| Crystal | Symmetry | System | Functional | Remark | Result |
|---|---|---|---|---|---|
| bcc Mo Σ9 (114)[1-10] symmetric tilt grain boundary, Zn diffusion | - | - | r2SCAN | this method missed its lab check | segregation energy, E_seg, with respect to the most stable bulk site in Mo (negative for attraction) -0.73 eV |
| monoclinic HfO2 | P21/c | C on O's site next to Sc on Hf's site, charge +1, spin 1, on the O site with 3 Hf at a mean 2.08 Å, about C1 symmetry, nucleus: C with 1 O at 1.32 Å, 1 Sc at 2.31 Å and 2 Hf at 2.45 to 2.46 Å, part of the defect and with the most spin | r²SCAN on HSE06 geometries | the ground state is unsure; in a test radical the isotropic part was over 25% off the all-electron value | ¹³C Fermi contact term a 102 MHz; b(¹³C) (where A∥ = a + 2b) -32.1 MHz |
| Al2O3 on SiO2 (both amorphous) | - | O atom (bonded to 3 Al at 1.78 to 1.88 Å; 2.5 Å from the defect's centre; 3.1 Å into the amorphous Al2O3 from the interface) at an O vacancy (charge 0; 3.7 Å into the amorphous Al2O3 from the interface) in a stack | HSE06 | one small model of the interface | oxygen partial atomic charge (IAO scheme, ground state) -0.89 e |
| amorphous Ga2O3 | - | Ga atom (with a share of the trapped electrons; neighbours O at 1.94, 1.94, 1.96 and 2.10 Å; nearest metal Ga at 2.40 Å; 1.88 Å from the defect) at an O vacancy holding one H (charge -1; as H on metal; the missing O was bonded to 3 Ga; nearest metals Ga at 1.6 Å, Ga at 1.9 Å, Ga at 2.1 Å, Ga at 3.2 Å and Ga at 3.4 Å) | r²SCAN ΔSCF | not checked against measurements; a learned potential made the glass; metals trap two of the electrons; without the cell's charged background, about 0.2 eV higher per unit of positive charge | Ga 2p core-level shift (CLS) from the mean Ga binding energy in the pristine film -0.24 eV |
| GaN(10-10) with NH2 singly capping each uppermost Ga and H singly capping each uppermost N, 6.1 NH2 per nm² of which are substituted by Br | - | 0.99 nm² surface cell | r²SCAN+rVV10 | - | ⟨q_Bader⟩ before modification, surface Ga sites taking up 1 added Br 1.69 e; Q_Bader (mean, after modification) of surface Ga bonded to 1 added Br 1.61 e; d_bb(Ga–N), mean over intact back bonds, before modification, surface Ga bonded to 1 added Br 1.954 Å; post-modification average Ga–N back-bond distance (unbroken bonds) at surface Ga sites with 1 added Br 1.947 Å |
| dissociation of adsorbed CHCCHO into adsorbed CHCCO and H on Rh(100) | - | - | harmonic transition-state theory on RPBE//rev-vdW-DF2 | - | lg(k_fwd/s⁻¹) at 200 °C 9.1; lg(k_fwd/s⁻¹) at 300 °C 9.9; lg(k_fwd/s⁻¹) at 400 °C 10.6; log10 of the reverse reaction rate per site in s⁻¹ at unit coverages and 300 °C 5.3; log10 of the reactive sticking probability at 300 °C 0.0 |
| the intermediate in the aqueous cleavage of the Ge-O bond of Ge(OH)3-OH by OH⁻ | - | 3 further explicit waters, etchant at 1 mol/L, associative path; at this point: adduct | ωB97M-V/SMD//B3LYP-D4 | - | Ge-O WBO (bond to leaving group) 0.57; partial charge on the central Ge from IAO population analysis 1.71 e; intrinsic atomic orbital (IAO) charge of the departing oxygen -0.88 e |
| 2H-WSe2 (P63/mmc) with P on 1% of the Se sites (3.2×10²⁰ cm⁻³) | - | bulk layered crystal, periodic array of neutral dopants, at the undoped r2SCAN+rVV10 lattice, no spin-orbit coupling | r²SCAN on r²SCAN+rVV10 geometries | not checked against measurements | E_VBM − E_F (pristine host, rigid bands, equal hole concentration) 0.200 eV; DOS at the Fermi level in the rigid-band approximation (undoped host, same hole density) 2.5e+21 per eV per cm³ |
| RuAl | Pm-3m | Cu-N pair (Cu on Ru's site and interstitial N), CsCl type structure, 108-site supercell, 3.72 Å apart, sharing 1 host neighbour, N beside 2 Al and 4 Ru | r2SCAN | not checked against measurements | E_b (positive if bound) -0.107 eV |
| GaAs:P (F-43m, N_P = 6.9×10²⁰ cm⁻³, 3.12% of As sites) | - | periodically doped with neutral impurities, r2SCAN cell parameters from before doping, excluding SOC | LAK on r²SCAN geometries | not checked against measurements | energy shift of the top of the valence band on doping, with the cores of the host atoms lined up -0.014 eV; unfolded weight at the valence band edge E_v 100 %; percentage contribution of phosphorus to the valence band maximum (VBM) 1.8 %; host-core-aligned shift of the conduction band minimum (CBM) with doping -0.004 eV; conduction-band-edge spectral weight after doping 100 %; P share of the CB edge 1.8 % |
| bare W(110) | - | C atom (in C5H7CuO2; bonded to H and 2 C, and to 2 W of the surface) of the adsorbed product of the step Cu(acac)2 → Cu(acac)* + acac*, coverage 0.88 per nm² | r²SCAN ΔSCF on r²SCAN+rVV10 geometries | not checked against measurements; the product may have lower forms | work-function-corrected C 1s binding energy shift vs. C with 4 bonded H neighbours in CH4 vapour (Φ of the adsorbate-free surface added) -1.53 eV; carbon 1s chemical shift (initial-state part, relative to carbon bonded to 4 H in CH4 vapour, after adding the work function of the surface without adsorbates) 2.72 eV; final-state (FS) term of the C 1s CLS (ref. C bound to 4 H in CH4 gas, adsorbate-free surface WF added) -4.25 eV |
| clean m-ZrO2(-111) | - | C atom (in C12H10Co2O6; bonded to O, C and 2 Co) of reacted dicobalt hexacarbonyl tert-butylacetylene (rearranged), surface coverage 0.75 nm⁻² | r²SCAN ΔSCF on r²SCAN+rVV10 geometries | its lab check passed, but had no case like this; other products may be lower; less sure, as electrons probably drifted into a level that the hole pulls down | E_B(C 1s) (adsorbate-free surface E_vac = 0, calibrated to one experimental line) 291.67 eV |
| interstitial H in non-crystalline In-Si oxide of metal ratio In:Si = 5:1 | - | 155-atom supercell, sample 4 | HISS | a learned potential made the glass; the activation energy is too high, to judge by measurements on In-Ga-Zn oxides | macroscopic migration barrier, highest saddle on the easiest long-range path minus deepest-site energy, q = +1 1.44 eV |
| α-cristobalite SiO2(101) with a single-silanol density of 4.9 nm⁻² | - | reaction O-Sn(tBu)(NMe2)2* + H2O → O-Sn(tBu)(NMe2)(OH)* + HNMe2 (co-reactant's ligand exchange; following O-H* + Sn(tBu)(NMe2)3 → O-Sn(tBu)(NMe2)2* + HNMe2; the grafted Sn is bonded to one O of the surface), 1.63 nm² supercell | r²SCAN+rVV10 | - | TS bond length of the new Sn-O bond 2.57 Å; TS bond length of the new H-O bond 1.56 Å; TS bond length of the new H-N bond 1.41 Å; transition-state O-H bond length, shorter of the two bonds broken 1.01 Å; transition-state O-H bond length, longer of the two bonds broken 1.10 Å; saddle-point distance R(Sn···N) of the bond broken in the reaction 2.12 Å |
| *HCOOH → *HCOO + *H on Ru(10-15) predosed with oxygen to 8.9 atoms nm⁻² | - | surface cell area 1.35 nm² | rev-vdW-DF2 | this method missed its lab check on clean surfaces' barriers; the layer rearranges into a higher form than its reference, and a lower one may exist; the search may have missed a lower arrangement of the layer | intrinsic activation energy of the surface step, from the adsorbed reactant 0.92 eV; reverse barrier referenced to the products adsorbed separately 1.14 eV; change in apparent activation energy relative to the clean surface, both measured from the gas phase 0.79 eV |
| elementary step Al(N(CH3)2)I* → Al(N(CH3)2)* + I* on Al-terminated D0_23 ZrAl3(110) | - | - | optB88-vdW//rev-vdW-DF2 | this method puts whole depositions too far uphill | reaction energy with each species adsorbed separately 0.36 eV |
| H atom transfer from adsorbed CH2C(CH2)NH2 to the Al-terminated NiAl(100) surface, leaving CH2C(CH2)NH* | - | - | r²SCAN+rVV10//rev-vdW-DF2 | not checked against measurements | reaction energy with each species adsorbed separately -1.19 eV |
| solid Fe(C11H23ClGeN2)(CO)4 (C11H23ClGeN2 has SMILES CC(C)[N]1C(C(C)(C)C)=[N+](C(C)C)[Ge-]1[Cl]) | - | crystal type: molecular, space group: Pbca, formula units per cell: 8 | rev-vdW-DF2 | this method missed its lab check on differences between like compounds; this functional's sublimation energies depend on the pseudopotentials | E_sub (no ZPE or thermal corrections) 124.8 kJ/mol; approximate solid-to-gas enthalpy change at 298 K (static energy change − 2RT) 119.8 kJ/mol; crystal dissociation energy into unrelaxed monomers 130.4 kJ/mol; ΔE_relax (isolated molecule, crystal geometry → optimized geometry) -5.7 kJ/mol |
| HfSiO4 (hafnium(IV) silicate) | I4_1/amd | complex formed by Si on the Hf site and a Ti atom occupying a Hf lattice site, charge 0, atom: Si with 5 O at 1.72 to 1.91 Å and 1 Si at 2.55 Å, part of the defect | HSE06 ΔSCF on r²SCAN geometries | such values missed their lab check; the frozen core may make Si's shifts 10 to 20% too large | Si 2p core-level binding energy shift from the defect-free crystal 2.42 eV |
| a (111) superlattice of perovskite BaTiO3 and BaSnO3 | - | 1 and 1 cation planes in turn, stress-free | LDA | not checked against measurements | energy with respect to 0.5 BaTiO3 + 0.5 BaSnO3 in their perovskite phases -45.1 meV per formula unit |
| the aqueous cleavage of the Si-N bond of SiF3-N(CH3)SiH3 (a cluster model of SiCN) by acid hydrolysis with H3O⁺ | - | 3 further explicit waters, etchant at 1 mol/L, associative path | r²SCAN-D4/SMD//B3LYP-D4 | this method missed its lab check | relative Gibbs energy of the pre-reactive complex (25 °C, separated reactants as zero) 32.4 kJ/mol; ΔG for forming the first intermediate, an adduct, from the separate reactants at 25 °C 54.5 kJ/mol; free energy of the hydrogen-transfer transition state TS2 with respect to the isolated reactants at 25 °C 53.2 kJ/mol; Gibbs energy ΔG of the 2nd intermediate (addition complex) relative to the infinitely separated reactants at 25 °C 13.5 kJ/mol; Gibbs free energy of the third intermediate (adduct) relative to the separated reactants at 25 °C -4.3 kJ/mol; Gibbs free energy change from the separated reactants to the product complex at 25 °C -45.2 kJ/mol |
| β-ZrF4(100) surface | - | ligand transfer F* + HBr → Br* + HF, which hands Br to a top Zr atom (originally bonded to 6 F), 1.54 nm² surface cell | ωB97M-V//r²SCAN+rVV10 | r2SCAN+rVV10 missed its lab check on barriers; a barrierless path may exist | intrinsic activation energy (relative to the adsorbed reactant) 0.69 eV; energy of the transition state relative to the isolated reactants 0.12 eV; reverse activation energy from the adsorbed products 0.31 eV |
| polar orthorhombic (Pca21) Hf0.5Zr0.5O2 with C on 3.12% of the anion sites and compensating vacancies on 3.12% of the O sites | - | stress-free, one quasi-random Hf16Zr16C2O60 cell, single domain, axis 1 the long one and 3 along the polarization as counted from fluorite | PBEsol | not checked against measurements | elastic constant C11 359 GPa; elastic constant C22 392 GPa; elastic constant C33 391 GPa; elastic constant C23 136 GPa; elastic constant C13 118 GPa; elastic constant C12 144 GPa |
| rhombohedral barium metatitanate | - | interstitial Ag atom | r²SCAN with HSE06 band edges | a further charge may be stable; a lower state may be missing | highest thermodynamically stable charge state 3 e; lowest stable charge state q 0.00 e |
| amorphous In-Ga-Zn-O (In:Ga:Zn = 3:1:1) | - | O atom (bonded to 3 In and 1 Zn; to 3 In without the defect; 3.28 Å from the defect) at interstitial H (charge -1; as a hydroxyl; nearest metals Ga at 2.5 Å, In at 2.7 Å, Ga at 2.7 Å, In at 2.9 Å and Ga at 3.1 Å) | r2SCAN | not checked against measurements; a learned potential made the glass; it may ionize in a larger cell; metals trap two of the electrons, and in HSE06 such forms are almost never as stable as charge +1; includes a lasting rearrangement of the glass; without the cell's charged background, about 0.2 eV higher per unit of positive charge; with the core hole its sign may differ | initial-state O 1s binding energy relative to the average for oxygen in the defect-free film -0.55 eV; initial-state oxygen 1s core-electron binding energy minus that of the same atom without the defect 0.10 eV |
| diamond-cubic germanium | Fd-3m | complex formed by Sb at a substitutional site and an interstitial H atom, at the measured lattice, charge 0, atom: Ge with 1 H at 1.60 Å, 3 Ge at 2.42 Å and 1 Sb at 3.03 Å, 1.6 Å from the defect | PBEsol ΔSCF on r²SCAN geometries | such values missed their lab check; one k-point can split like atoms by about 0.3 eV | Ge 2p core-level binding energy shift from the defect-free crystal -0.22 eV |
| Co diffusion along the Σ19 (331)[1-10] symmetric tilt grain boundary in fcc Cu | - | - | PBEsol | the same calculation in r2SCAN missed its lab check | segregation energy, E_seg, with respect to the most stable bulk site in Cu (negative for attraction) 0.00 eV |
| heavily mercury-doped GaN (P63mc, 2.78% of the gallium replaced, 1.2×10²¹ dopant atoms/cm³) | - | periodically doped with neutral impurities, r2SCAN cell parameters from before doping, excluding SOC | HSE06 on r²SCAN geometries | not checked against measurements | theoretical bandgap of the undoped material 3.199 eV |
| w-aluminium nitride | - | Al on the N site, spin magnetic moments of 2 and 1 μB in charge states 0 and -1, respectively | HISS | - | ΔQ (0/-1) 1.44 amu^½ Å; maximum atomic displacement between charge states 0 and -1 0.11 Å |
| intermediate formed when ClO⁻ oxidizes the Ge-Si bond of the SiGe model cluster GeH(SiH3)(OH)-SiH3 in water | - | 3 further explicit waters, etchant at 1 mol/L, multistep oxidation; at this point: with the bond whole | ωB97M-V/SMD//B3LYP-D4 | - | Ge-Si WBO (bond to leaving group) 0.88; partial charge on the central Ge from IAO population analysis 0.41 e; intrinsic atomic orbital (IAO) charge of the departing silicon 0.56 e |
| initially bare monoclinic WO3(001), after adsorbing 5.5 HBr per nm² | - | reaction HBr(g) → HBr(surface, split or whole), 1.08 nm² cell | RPBE//r²SCAN+rVV10 | not checked against measurements | average ΔE of reaction over the coverage range from zero to the present coverage -0.04 eV; mean ΔE_rxn from 3.7 nm⁻² up to this coverage -0.27 eV |
| zinc-blende GaAs | F-43m | Ga on As's site next to Si on As's site, charge +1, spin 1, about Cs symmetry, nucleus: As with 4 Ga at 2.42 to 2.47 Å, 4.03 Å from the atom with the most spin, mean of 2 alike | DD-PBE0 on HSE06 geometries | the ground state is unsure | Voronoi spin population of the atom 0.056 electrons |